Simulation summary

According to optB88-vdW//rev-vdW-DF2, *CH$_2$C(O)CHNCH$_2$O → *CH$_2$NCHC(CH$_2$)O + *O over Cu(111) (remark: the same calculation in rev-vdW-DF2 missed its lab check) has an activation energy from the adsorbed reactant of 0.90 eV. According to RPBE//rev-vdW-DF2, RuO$_4$(ads) → RuO$_3$(ads) + O(ads) on Ru(0001) at a CO precoverage of 7.9 nm⁻² (1.02 nm² of surface per periodic cell) (remark: a bond is so stretched that an adsorbate may be little more than its pieces; an adsorbed state may be short-lived; it may split as it lands; a ligand has nearly left the adsorbed molecule; the top lies below the separated reactants or products) has an activation energy from the adsorbed reactant of -0.09 eV. At the optB88-vdW//rev-vdW-DF2 level, CHNH$_2$* → CNH$_2$* + H* on Al/Sc-terminated Al$_3$Sc(111) (remark: the same calculation in rev-vdW-DF2 missed its lab check) shows an activation energy from the adsorbed reactant of 1.32 eV. At the r²SCAN+rVV10//rev-vdW-DF2 level, bond scission in SiH$_3$N(C(CH$_3$)(NCH(CH$_3$)$_2$))(CH(CH$_3$)$_2$)* giving iPr-amd* + SiH$_3$* on CoSi(100) with mixed Co/Si termination (iPr-amd: N,N'-diisopropylacetamidinate) (remark: the same calculation in rev-vdW-DF2 missed its lab check; a lower path, on which other bonds change too, may exist; it probably has a faster way to split; the slab's lower magnetic state isn't used) shows an activation energy from the adsorbed reactant of 1.77 eV and an apparent activation barrier, referenced to the gas-phase reactant of -1.09 eV. At the r²SCAN+rVV10//rev-vdW-DF2 level, MoI* dissociation to Mo* and I* on the Si-terminated (112) surface of tetragonal MoSi$_2$ (remark: the same calculation in rev-vdW-DF2 missed its lab check) shows an activation energy from the adsorbed reactant of 0.85 eV. At the rev-vdW-DF2 level, the reaction cyclo[CCCH2CH2CCCH2CH]* → cyclo[CCCH2CHCCCHCH2]* + H* on Ir(211) (remark: this method missed its lab check) shows an activation energy from the adsorbed reactant of 0.77 eV. At the r²SCAN+rVV10//rev-vdW-DF2 level, the reaction WCl* → W* + Cl* on W(110) (remark: the same calculation in rev-vdW-DF2 missed its lab check) shows an activation energy from the adsorbed reactant of 0.55 eV. At the optB88-vdW//rev-vdW-DF2 level, *CH$_2$NHCHC → *CHNHCHC + *H over Ni(111) (remark: the same calculation in rev-vdW-DF2 missed its lab check) shows an activation energy from the adsorbed reactant of 0.53 eV. At the rev-vdW-DF2 level, the reaction CHOH* → CH* + OH* on Si-terminated NiSi2(111) (remark: this method missed its lab check) shows an activation energy from the adsorbed reactant of 0.67 eV. At the RPBE//rev-vdW-DF2 level, the reaction CH3CHC* → CH2CHC* + H* on Si-terminated TiSi(210) (axes b < c < a) shows an activation energy from the adsorbed reactant of 0.65 eV. At the rev-vdW-DF2 level, the dissociation of adsorbed CCC to adsorbed C2 and C on the Si termination of PtSi(011) (cell with b < a < c) (remark: this method missed its lab check; the surface itself rearranges; the barrier may be too low, as DFT didn't follow the whole path) shows an activation energy from the adsorbed reactant of 2.66 eV. At the RPBE//rev-vdW-DF2 level, the reaction Al(dmap)* → Al* + dmap* on Al/Ni-terminated NiAl(110) (dmap: 1-dimethylamino-2-propoxide) (remark: DFT didn't follow the whole path) shows an activation energy from the adsorbed reactant of 2.43 eV. According to r²SCAN+rVV10//rev-vdW-DF2, CH$_3$OH(ads) → CH$_2$OH(ads) + H(ads) on Rh(111) at a CO precoverage of 6.0 nm⁻² (1.01 nm² of surface per periodic cell) (remark: the same calculation in rev-vdW-DF2 missed its lab check on clean surfaces' barriers; the slab's lower magnetic state isn't used) has an activation energy from the adsorbed reactant of 0.72 eV, a transition-state energy relative to the separately adsorbed products of 0.74 eV and a ΔE$_a$,app (covered − clean), with gas-phase reference states of -0.41 eV. According to rev-vdW-DF2, CH$_3$C(CH$_2$)CH$_3$* → CH$_3$C(CH)CH$_3$* + H* on the Al-terminated Al$_3$Ti(110) surface (remark: this method missed its lab check; the surface itself rearranges) has an activation energy from the adsorbed reactant of 1.09 eV and an apparent activation barrier, referenced to the gas-phase reactant of 0.56 eV. At the RPBE//rev-vdW-DF2 level, the reaction Ti(NH)Br* → TiNBr* + H* on N/Ti-terminated TiN(100) (remark: the barrier may be too low, as DFT didn't follow the whole path) shows an activation energy from the adsorbed reactant of 0.97 eV. According to optB88-vdW//rev-vdW-DF2, AlBrI* → AlBr* + I* on the Al-terminated Al$_3$Ta(110) surface (remark: the same calculation in rev-vdW-DF2 missed its lab check) has an activation energy from the adsorbed reactant of 0.55 eV. At the optB88-vdW//rev-vdW-DF2 level, *MoOBr$_4$ → *MoBr$_4$ + *O over Mo(321) (remark: the same calculation in rev-vdW-DF2 missed its lab check; only an estimate, as no saddle converged; further bonds break past the saddle) shows an activation energy from the adsorbed reactant of 0.22 eV and an apparent activation barrier, referenced to the gas-phase reactant of -6.29 eV. According to r²SCAN+rVV10//rev-vdW-DF2, I abstraction from adsorbed cyclo[C(CH$_2$CH$_3$)(SiI$_2$)CHCHCHCH] giving adsorbed cyclo[C(CH$_2$CH$_3$)(SiI)CHCHCHCH] and adsorbed I on Ni-terminated δ-Ni$_2$Si(100) (b < a < c setting) (remark: the same calculation in rev-vdW-DF2 missed its lab check) has an activation energy from the adsorbed reactant of 0.20 eV. At the r²SCAN+rVV10//rev-vdW-DF2 level, the conversion of Ta(NH$_2$)Br* to Ta(HBr)(NH)* on N-terminated ε-TaN(10-11) (remark: the same calculation in rev-vdW-DF2 missed its lab check; only an estimate, as no saddle converged) shows an activation energy from the adsorbed reactant of 2.85 eV. According to r²SCAN+rVV10//rev-vdW-DF2, the reaction TiBr* → Ti* + Br* on Si-terminated C54-TiSi2(111) (remark: the same calculation in rev-vdW-DF2 missed its lab check; the top lies below the separated reactants or products) has an activation energy from the adsorbed reactant of 0.94 eV. According to RPBE//rev-vdW-DF2, SiFN(CH$_3$)$_2$* → SiN(CH$_3$)$_2$* + F* on the Si-terminated NbSi$_2$(10-12) surface has an activation energy from the adsorbed reactant of 0.80 eV. At the optB88-vdW//rev-vdW-DF2 level, SiIN(C(CH$_3$)(NCH$_3$))(CH$_3$)* → SiN(C(CH$_3$)(NCH$_3$))(CH$_3$)* + I* on the Ru/Si-terminated (110) surface of CsCl-type RuSi (remark: the same calculation in rev-vdW-DF2 missed its lab check; the surface itself rearranges) shows an activation energy from the adsorbed reactant of 0.41 eV. According to r²SCAN+rVV10//rev-vdW-DF2, the reaction CNH* → NH* + C* on Sc/Si-terminated ScSi(010) (axes c < a < b) (remark: the same calculation in rev-vdW-DF2 missed its lab check; the program warned about an electronic state) has an activation energy from the adsorbed reactant of 1.22 eV. According to RPBE//rev-vdW-DF2, SiI$_4$* → SiI$_3$* + I* on the Si-terminated TaSi$_2$(10-12) surface (remark: it probably has a faster way to split; the reactant is unbound in this method, so this means little) has an activation energy from the adsorbed reactant of 0.07 eV. At the rev-vdW-DF2 level, the reaction Al(CH3CH(CH2)CH3)(EtCp)* → Al(CH3CH(CH2)CH3)* + (EtCp)* on Al/Co-terminated CoAl(110) (remark: this method missed its lab check; the program warned about an electronic state) shows an activation energy from the adsorbed reactant of 0.46 eV. According to RPBE//rev-vdW-DF2, the reaction Mo(N(CH3)2)(NH3)* → Mo(N(CH3)2)(NH2)* + H* on Mo/N-terminated β-Mo2N(001) has an activation energy from the adsorbed reactant of 0.83 eV. At the rev-vdW-DF2 level, Al(CH$_3$)Cl* → AlCl* + CH$_3$* on Al/Rh-terminated RhAl(110) (remark: this method missed its lab check) shows an activation energy from the adsorbed reactant of 0.42 eV. At the RPBE//rev-vdW-DF2 level, the reaction NO* → N* + O* on Al-terminated θ-CuAl2(001) (remark: the saddle has no imaginary mode on a rigid slab; the surface itself rearranges) shows an activation energy from the adsorbed reactant of 0.23 eV. According to rev-vdW-DF2, WOI$_3$* → WI$_3$* + O* on the Si-terminated tetragonal WSi$_2$(112) surface (remark: this method missed its lab check; the surface itself rearranges; the saddle has no imaginary mode on a rigid slab) has an activation energy from the adsorbed reactant of 0.24 eV. At the optB88-vdW//rev-vdW-DF2 level, AlH$_2$(CH$_3$)* → AlH(CH$_3$)* + H* on Al/Ir-terminated IrAl(110) (remark: the same calculation in rev-vdW-DF2 missed its lab check; a bond is so stretched that an adsorbate may be little more than its pieces) shows an activation energy from the adsorbed reactant of 0.14 eV. At the RPBE//rev-vdW-DF2 level, the reaction (Cp)* → cyclo[CCHCHCHCH]* + H* on Ni/Si-terminated NiSi(010) (axes b < a < c) (remark: a much lower path may exist) shows an activation energy from the adsorbed reactant of 1.42 eV.